{"formula": "CsBr3", "sg": "R-3m", "case": "(11-20) surface plane, 6.4 Å thick film", "xc": "GGA-PBEsol", "surface energy σ [J m-2]": 0.06}